Calculated properties

Y8RuAu2 in #12 | DFT (r2SCAN) | formation energy per atom -0.45 eV/atom
grumiplucite (Bi2HgS4) | r2SCAN+rVV10 | formation energy per atom -0.40 eV/atom